## GaN(10-10), with one NH2 on each top Ga and one H on each top N, surface Ga atom (bonded to 3 N, and to O of the adsorbate; 1.9 Å below the adsorbate-free surface's top heavy atom) beside reacted O3 (split into H2NO (with NH2 from the slab, with no bond to the surface) and O2 (on Ga)), coverage 1.01 per nm²
r²SCAN on r²SCAN+rVV10 geometries results
remark: other products may be lower
Bader charge of Ga (ground state): 1.68 e
Bader charge of Ga (with the core hole, counting its charge): 2.00 e

## an extra Ga atom in amorphous Ti47N33O20, relaxed from the largest voids, mean over sites
DFT (r2SCAN) results
remark: a learned potential made the glass
Bader charge of Ga (at rest): -0.28 e
Bader volume of Ga (at rest): 19.0 Å³
magnetic moment of Ga (at rest): 0 μB
distance from Ga to its nearest atom (at rest): 2.05 Å

## CNb (Fm-3m, #225), vacancy-assisted Ga migration, on the C sublattice, in a pair with one C vacancy
DFT (r2SCAN) results
Bader charge of Ga (in the lowest state): -0.79 e
magnetic moment of Ga (in the lowest state): 0 μB
relaxation volume (in the lowest state): 11.0 Å³
shortest Ga-Nb distance (in the lowest state): 2.44 Å

## sapphire (Al2O3), pair made of Ca incorporated on the Al sublattice and Ga incorporated on the Al sublattice, charge -1, atom: Ga with 6 O at 1.88 to 2.12 Å, part of the defect
DFT (r2SCAN) results
Bader charge of Ga (ground state): 1.98 e

## beta-Ga2O3 (C2/m, #12), pair made of N incorporated on the O sublattice and Zn incorporated on the Ga sublattice, charge 0, on the O site with 3 Ga at 1.84 to 1.94 Å and the Ga site with 4 O at 1.84 to 1.87 Å, atom: Ga with 3 O at 1.84 to 1.87 Å and 1 N at 1.93 Å, 1.9 Å from the defect
DFT (r2SCAN) results
Bader charge of Ga (ground state): 1.84 e
change in the Bader charge of Ga (from the perfect crystal): -0.07 e

## an extra Ga atom in amorphous ZrO2, charge +1, mean over cells' lowest sites
DFT (r2SCAN) results
remark: a learned potential made the glass
Bader charge of Ga: 0.88 e
net spin moment: 0.0 μB

## excess Ga atom in non-crystalline Ta2O5, charge state +1, averaged over the lowest-energy site in each cell
DFT (r2SCAN) results
remark: a learned potential made the glass
Bader charge of Ga: 0.94 e
net spin moment: 0.0 μB

## B2Zr (P6/mmm, #191), interstitial Ga (Ga_{i}) diffusion
DFT (r2SCAN) results
Bader charge of Ga (at the transition state): -0.03 e
magnetic moment of Ga (at the transition state): 0 μB
relaxation volume (at the transition state): 21.4 Å³
shortest Ga-B distance (at the transition state): 1.92 Å
shortest Ga-Zr distance (at the transition state): 2.21 Å

## zincblende GaSb (F-43m, #216), gallium–antimony divacancy, charge state -2
DFT (r2SCAN) results
Bader charge of Ga (mean over 3 atoms 5.3 Å from the defect's centre): 0.29 e

## Ta4N5 (I4/m), Ga on Ta's site
DFT (r2SCAN) results
Bader charge of Ga: 1.78 e
magnetic moment of Ga: 0 μB
relaxation volume: -0.6 Å³
shortest Ga-N distance: 2.08 Å

## isolated Ga atom dissolved in compacted a-SiO2, charge state +3, averaged over the lowest-energy site in each cell
DFT (r2SCAN) results
remark: the glass is a bond-switching model
Bader charge of Ga: 2.04 e
net spin moment: 0.0 μB

## WC (P-6m2), Ga on W's site
DFT (r2SCAN) results
Bader charge of Ga: 1.08 e
magnetic moment of Ga: 0 μB
relaxation volume: 0.8 Å³
shortest Ga-C distance: 2.29 Å
shortest Ga-W distance: 2.80 Å